Simulation summary

- homogeneous gas reaction OsO4 + SiH4 → OsO2(SiH3O)(OH) (addition route): ωB97X-D3(BJ) Hirshfeld partial charge on Os in the reaction product 0.77 e, Hirshfeld partial charge on Si in the reaction product 0.38 e